HSE06+D3(BJ) predicts that 1T-VS2 (+2.4% uniaxial strain along [11-20]) has a largest local magnetic moment (spin contribution) of 1.143 μ_B, a strain energy E_s of 4.721 meV per atom and a uniaxial stress σ (positive in tension) of 3.647 GPa.